Y2Co17 (P63/mmc): theory against experiment

Density. Calculations give 8.22 g/cm³ with r2SCAN. Experiment gives 8.003 g/cm³ (Th2Ni17 type, X-ray density).

Net moment. Calculations give 1.495 μB/atom with r2SCAN. Experiment gives 1.47 μB (saturation moment per atom, Th2Ni17 type, 4.2 K) and 1.41 μB (saturation moment per atom, hexagonal, low temperature).